DFT results

InGaZnO₄ (amorphous), Zn atom (bonded to 5 O at 1.94 to 2.29 Å), defect-free, quenched sample 5
functional: r²SCAN
remark: such values missed their lab check; a learned potential made the glass
C_Q(⁶⁷Zn): 22.4 MHz
electric-field-gradient (EFG) asymmetry η: 0.70